First-principles data

* AmOI (P4/nmm): r²SCAN+rVV10 free-carrier plasma energy without interband screening 0.50 eV, minimum unscreened plasma energy over polarizations 0.07 eV, energy of the lowest plasmon mode 15.24 eV, solar absorptance at zero transmittance 84 %, light transmittance τv of a 10 nm layer 90 %, hyperbolic window width 0.00 eV